crystal, space group, functional, remark, energy of mixing from WCo2Ga and WMn2Ga in the P4/mmm structure [meV/atom]
tetragonal WMnCoGa, No. 139, r2SCAN meta-GGA, doubtful: the cell and its end members may not have kept one structure, 103.1
tetragonal W2Mn3CoGa2, No. 107, MACE-MPA-0 (machine-learned potential), doubtful: the cell and its end members may not have kept one structure, 15.65